Calculated properties

Crystal  Case  Theory  Remark  Atoms-in-molecules (AIM) charge on In in the ground state [e]  Final-state partial charge on In from Bader analysis, including the charge of the core hole [e]
bare In0.5Ga0.5As(110)  surface In atom (bonded to 3 As, and to Cl of the adsorbate; 0.3 Å below the adsorbate-free surface's top heavy atom) beside reacted Cl2 (split into Cl (on In) and Cl (on As)), coverage 0.69 per nm²  r2SCAN on r2SCAN+rVV10 geometries  the alloy is an ordered stand-in; other products may be lower  1.00  1.13